First-principles data

| Crystal | Symmetry | System | Functional | Remark | Electron effective mass m* [mₑ] | expt. |
|---|---|---|---|---|---|---|
| GeO3Sn | C2/m | - | r2SCAN+rVV10 | - | 0.33 | - |
| Ge5SiN8 | R-3m | -1.2% uniaxial strain along [1-100] | DFT-LDA | - | 0.36 | - |
| alpha-caesium tin bromide | - | - | DFT-LDA | doubtful: the gap is so narrow that the bands may be inverted | 0.06 | - |
| MgZn3O4 | Pmm2 | - | LDA (VWN) | - | 0.20 | - |
| GeO5SrTi | P21/c | - | DFT (PBEsol) | - | 1.04 | - |
| BaSrTi2O6 (BST 50/50) | P4/mmm | - | r2SCAN meta-GGA | - | 0.62 | - |
| Ge3Si3N8 | C2 | - | DFT (PBEsol) | - | 0.37 | - |
| RbAgO | I4/mmm | - | PBE+D4 | - | 0.56 | - |
| Zn3InScO6 | R3m | on the lattice of Zn3InGaO6 | r2SCAN meta-GGA | - | 0.32 | - |
| ordered In0.25Ga0.75S | P3m1 | - | rVV10 | - | 0.14 | - |
| LaNaOS | P4/nmm | - | DFT-LDA | - | 0.46 | - |
| O6Pb2SiTi | Fm-3m | - | DFT (PBEsol) | doubtful | 1.61 | - |
| alumotantite (aluminum orthotantalate) | - | uniaxial [010] strain of +1% | DFT (PBEsol) | - | 0.86 | - |
| Ba2LiNaSb2 | P-62m | - | DFT (PBE) | - | 0.26 | - |
| InO3Sc | R3c | at 5 gigapascals | DFT (PBEsol) | - | 0.40 | - |
| ferroelectric sodium nitrite | - | uniaxial [010] strain of +0.8% | DFT (PBE) | - | 3.34 | - |
| Ag6GeS8W | Pm | - | r2SCAN+rVV10 | - | 0.96 | - |
| BaCaO6Ti2 | P4/mmm | uniaxial [110] strain of -0.5% | DFT (PBEsol) | - | 0.55 | - |
| Sr3WO6 (tristrontium tungstate) | R-3 | lattice parameters set to Ca3WO6 values | WC | - | 1.18 | - |
| Ge2SbGaS5 | P3m1 | - | rev-vdW-DF2 | doubtful: the gap is so narrow that the bands may be inverted | 0.27 | - |
| Mo3SSe7W | - | 2D slab, both in-plane lattice constants changed by +2% | LAK | - | 0.43 | - |
| VOF3 (vanadium trifluoride oxide) | Pnc2 | biaxial ε∥ = +0.75%, (100) plane | DFT (PBE) | doubtful | 5.44 | - |
| m-zirconium(IV) oxide | - | biaxial ε∥ = -4.5%, (001) plane | GLLB-SC | doubtful | 1.99 | - |
| Al2InN3 | Cc | (001)-plane biaxial strain: -2.25%, cell clamped out of plane | DFT (PBEsol) | - | 0.25 | - |
| wurtzite cadmium(II) selenide | - | biaxial ε∥ = -1.2%, (0001) plane | PBE+D3(BJ) | - | 0.07 | unstrained CdSe (P63mc): electron mass = 0.13 m_e (mean value) |
| Y2ScAlO6 | P4/mmm | - | DFT (PBEsol) | - | 0.48 | - |
| CO8SiSn2 | C2 | biaxial ε∥ = +3%, (100) plane | DFT (PBE) | - | 0.59 | - |
| Sr2ZrPbO6 | P4/m | - | DFT (PBEsol) | - | 0.33 | - |
| Si2P2O | Cmc21 | -2% biaxial strain in the (001) plane | PBE+D4 | doubtful: the k-points may have missed a band edge, or a crossing of bands | 0.37 | - |
| BiLa2O6Sc | Fm-3m | - | LAK | - | 0.95 | - |
| ordered Ge0.5Si0.5S2 | I-4 | uniaxial [110] strain of +2.4% | DFT (PBE) | - | 1.24 | - |
| spinel cadmium indium oxide | - | biaxial ε∥ = +0.75%, (110) plane | DFT (PBE) | - | 0.15 | - |